First-principles data

wurtzite ZnO, silver–tin defect pair (Ag_Zn–Sn_Zn), charge +2, spin 1/2, about C1 symmetry, nucleus: Zn with 4 O at 1.94 to 2.00 Å, 3.05 Å from the atom with the most spin by r2SCAN on HSE06 geometries (remark: the sign means little, as η is near 1) -> ⁶⁷Zn electric quadrupole coupling e²qQ/h -6.46 MHz